compound, case, theory, mean Hf-C bond length [Å], shortest intermolecular C-H contact [Å], shortest intermolecular H-H contact [Å], shortest intermolecular C-C contact [Å]
Hf(C14H18)2 (solid), "crystal of discrete molecules, C2221, 8 f.u. per primitive cell", rev-vdW-DF2, 2.494, 2.51, 2.06, 3.50